α-cristobalite SiO2(101) surface with 4.9 single silanol groups per nm², band of the Si-O stretch of OH bonded to Si (mixed with the bend of OH bonded to Si; motion of the slab's own bonds; the lower in wavenumber of 2 such; 2 modes per cell) at the reacting site before the step O-SiMe3* + SiH2(NEt2)2 → O-SiH2(NEt2)* + SiMe3(NEt2) (earlier: SiMe3(NMe2) binds at O-H and loses NMe2 as HNMe2), simulation cell of 1.6 nm² / rev-vdW-DF2 / average length of the bonds undergoing the stretching vibration 1.645 Å